DFT results

O at the coincidence interface of Ru(0001) with O-terminated α-quartz SiO2(0001), one solute atom per 0.82 nm², matched at 13:4 surface cells, rotated by 13.9°, SiO2 strained by -0.9% and -0.9% by DFT (r2SCAN) (remark: not checked against measurements; an idealized interface, with no sites tried inside the SiO2; the fracture surfaces are metastable; the bare oxygen-rich face may have a lower form) → free-surface segregation energy from an interstitial site in bulk Ru (negative if bound), solute on the Ru fracture surface -4.31 eV